First-principles data

elementary step Mo(NH2)I* → Mo(HI)(NH)* on β-Mo2N(001) with Mo/N termination by rev-vdW-DF2 (remark: a lower path, on which other bonds change too, may exist; the barrier may be too low, as DFT didn't follow the whole path) → N-H distance in the transition state (breaking bond) 2.15 Å, I-H distance in the transition state (forming bond) 1.68 Å, magnitude of the transition state's imaginary frequency (rigid slab) 433 cm-1, net Bader charge on the adsorbate in the transition state -0.23 e, zero-point correction to the forward barrier -0.19 eV
decomposition CH3NH2* → CH3NH* + H* over MnP-structured RhSi (011), Si termination, axes b < a < c by rev-vdW-DF2 → N-H distance in the transition state (breaking bond) 1.50 Å, magnitude of the transition state's imaginary frequency (rigid slab) 1020 cm-1, net Bader charge on the adsorbate in the transition state -0.39 e, zero-point correction to the forward barrier -0.23 eV
dissociation of adsorbed CH3C(CH3)NH into adsorbed CH3C(CH3)N and H on Mo(111) by rev-vdW-DF2 → N-H distance in the transition state (breaking bond) 1.36 Å, magnitude of the transition state's imaginary frequency (rigid slab) 1263 cm-1, net Bader charge on the adsorbate in the transition state -0.88 e, zero-point correction to the forward barrier -0.18 eV
surface reaction NH(ads) → H(ads) + N(ads) on Co(0001) by rev-vdW-DF2 → N-H distance in the transition state (breaking bond) 1.49 Å, magnitude of the transition state's imaginary frequency (rigid slab) 1100 cm-1, net Bader charge on the adsorbate in the transition state -0.78 e, zero-point correction to the forward barrier -0.16 eV
CH3NH_ad → CH3N_ad + H_ad on δ-Ni2Si (100) (Ni-terminated, axes b < a < c) by rev-vdW-DF2 → N-H distance in the transition state (breaking bond) 1.49 Å, magnitude of the transition state's imaginary frequency (rigid slab) 988 cm-1, net Bader charge on the adsorbate in the transition state -0.85 e, zero-point correction to the forward barrier -0.18 eV
*CH3NHC → *CH3NC + *H on the Al/Co-terminated CoAl(110) facet by rev-vdW-DF2 → N-H distance in the transition state (breaking bond) 1.39 Å, magnitude of the transition state's imaginary frequency (rigid slab) 1197 cm-1, net Bader charge on the adsorbate in the transition state -0.72 e, zero-point correction to the forward barrier -0.20 eV
step NH3* + F* → NH2* + HF* on the Al-terminated γ-TiAl(110) surface by rev-vdW-DF2 → N-H distance in the transition state (breaking bond) 1.82 Å, H-F distance in the transition state (forming bond) 0.98 Å, magnitude of the transition state's imaginary frequency (rigid slab) 170 cm-1, net Bader charge on the adsorbate in the transition state -0.88 e, zero-point correction to the forward barrier -0.08 eV
rearrangement of adsorbed Ta(NH3)Br to adsorbed Ta(HBr)(NH2) on the N-terminated (10-11) surface of ε-TaN by rev-vdW-DF2 → N-H distance in the transition state (breaking bond) 2.15 Å, Br-H distance in the transition state (forming bond) 1.49 Å, magnitude of the transition state's imaginary frequency (rigid slab) 381 cm-1, net Bader charge on the adsorbate in the transition state 0.79 e, zero-point correction to the forward barrier -0.22 eV
elementary step NH3* → NH2* + H* on the Si-terminated (011) surface of PtSi (axes b < a < c) by rev-vdW-DF2 → N-H distance in the transition state (breaking bond) 1.46 Å, magnitude of the transition state's imaginary frequency (rigid slab) 1398 cm-1, net Bader charge on the adsorbate in the transition state -0.44 e, zero-point correction to the forward barrier -0.19 eV
conversion of adsorbed Ti(NH2)Cl2 to adsorbed Ti(HCl)(NH)Cl on the N/Ti-terminated TiN(100) surface by rev-vdW-DF2 → N-H distance in the transition state (breaking bond) 3.19 Å, Cl-H distance in the transition state (forming bond) 1.30 Å, magnitude of the transition state's imaginary frequency (rigid slab) 211 cm-1, net Bader charge on the adsorbate in the transition state -0.27 e, zero-point correction to the forward barrier -0.16 eV
reaction HMe-amd* → Me-amd* + H* on Ru/Si-terminated CsCl-type RuSi(110), HMe-amd: N,N'-dimethylacetamidine, Me-amd: N,N'-dimethylacetamidinate by rev-vdW-DF2 → N-H distance in the transition state (breaking bond) 1.40 Å, magnitude of the transition state's imaginary frequency (rigid slab) 1169 cm-1, net Bader charge on the adsorbate in the transition state -0.43 e, zero-point correction to the forward barrier -0.17 eV
iPr-amd* + N2H4* → HiPr-amd* + NH2NH* on the Cu(111) surface, HiPr-amd: N,N'-diisopropylacetamidine, iPr-amd: N,N'-diisopropylacetamidinate by rev-vdW-DF2 → N-H distance in the transition state (breaking bond) 1.36 Å, N-H distance in the transition state (forming bond) 1.24 Å, magnitude of the transition state's imaginary frequency (rigid slab) 935 cm-1, net Bader charge on the adsorbate in the transition state -0.41 e, zero-point correction to the forward barrier -0.12 eV
*CH3CNHCH2 → *CH3CNCH2 + *H on the Ni/Si-terminated NiSi(111) facet by rev-vdW-DF2 → N-H distance in the transition state (breaking bond) 1.38 Å, magnitude of the transition state's imaginary frequency (rigid slab) 1079 cm-1, net Bader charge on the adsorbate in the transition state -1.88 e, zero-point correction to the forward barrier -0.18 eV
*NH → *H + *N on TiSi2(021) (C49 phase, Si-terminated, a < c < b) by rev-vdW-DF2 → N-H distance in the transition state (breaking bond) 1.50 Å, magnitude of the transition state's imaginary frequency (rigid slab) 1308 cm-1, net Bader charge on the adsorbate in the transition state -1.66 e, zero-point correction to the forward barrier -0.17 eV
adsorbed NH2 + adsorbed O → adsorbed NH + adsorbed OH on Si-terminated CoSi2(111) by rev-vdW-DF2 → N-H distance in the transition state (breaking bond) 1.46 Å, H-O distance in the transition state (forming bond) 1.14 Å, magnitude of the transition state's imaginary frequency (rigid slab) 601 cm-1, net Bader charge on the adsorbate in the transition state -1.94 e, zero-point correction to the forward barrier -0.14 eV
NH2_ads → NH_ads + H_ads on silicon-terminated tetragonal MoSi2(112) by rev-vdW-DF2 → N-H distance in the transition state (breaking bond) 1.56 Å, magnitude of the transition state's imaginary frequency (rigid slab) 1152 cm-1, net Bader charge on the adsorbate in the transition state -1.23 e, zero-point correction to the forward barrier -0.17 eV